Simulation summary

PBEsol gives Ag3Ca3As2Sb (P-62m) (remark: without LO-TO splitting) a top zone-centre optical mode of 233 1/cm. vdW-DF-cx gives AlGa3N2As2 (Pm) (+1% biaxial strain in the (001) plane) a density of states within about 0.2 eV of the Fermi energy of 0.029 states/eV per atom.